DFT results

At the AMSET (r²SCAN's bands fitted to HSE06's, with spin-orbit coupling) level, Ca<sub>4</sub>SbBr<sub>5</sub> (C2/m) shows a hole drift mobility μ computed using AMSET at a carrier density of 10¹⁹ cm⁻³ and 300 K of 14 cm² V⁻¹ s⁻¹.